DFT results

Q: What does r2SCAN+rVV10 give for C$_{11}$H$_8$FeN$_4$O$_7$ in P$\bar{1}$, triclinic?
A: The N 2p orbital occupancy per atom is 3.6, the centre of gravity of the occupied N 2p states with respect to the top of the valence band is -5.54 eV, the H 1s orbital occupancy per atom is 0.4 and the centre of gravity of the occupied H 1s states with respect to the top of the valence band is -9.35 eV.